compound	functional	interface energy E_int [J m-2]
HfPd3 on SiGe(001)	DFT-r2SCAN	0.95
Zr2Cu/β-Ga2O3(-201) stack	DFT-r2SCAN	-4.34
Mo5Si3/Si(111) stack, with Ca segregation	DFT-r2SCAN	0.85
ZrN/BP(001) stack	DFT-r2SCAN	0.80
Y5Si3/Si(001) stack, with Er segregation	DFT-r2SCAN	0.16
Ba/InGaAs2(001) stack	DFT-r2SCAN	-2.10
NbC/AlGaN2(000-1) stack	DFT-r2SCAN	-0.21
WSi2 on Si(001), with segregated Mo	DFT-r2SCAN	1.46
GdSi/Si(110) stack, with P segregation	DFT-r2SCAN	0.62
Zr5Si3 on Si(110), with segregated H	DFT-r2SCAN	0.86
La5Si3/InAlAs2(001) stack	DFT-r2SCAN	-1.36
Hf3Rh5 on O-terminated diamond(111)	DFT-r2SCAN	-4.31
GdSi2/InP(001) stack	DFT-r2SCAN	-0.55
YNi3/AlN(000-1) stack	DFT-r2SCAN	1.69
RuO2/4H-SiC(000-1) stack	DFT-r2SCAN	-3.28
ZrIr3/GaSb(110) stack	DFT-r2SCAN	0.58
Mo2N/InAlP2(001) stack	DFT-r2SCAN	0.85
NiGe/ZnO(10-10) stack	DFT-r2SCAN	1.05
PtSi/CdS(0001) stack	DFT-r2SCAN	0.88
Sc5Si3/Si(001) stack, with Sr segregation	DFT-r2SCAN	0.76
Sc3RuC4/GaN(000-1) stack	DFT-r2SCAN	0.22
LaPd3/AlN(10-10) stack	DFT-r2SCAN	1.65
Pt3Si/CdSe(000-1) stack	DFT-r2SCAN	0.99
Be5Au/GaN(0001) stack	DFT-r2SCAN	-0.46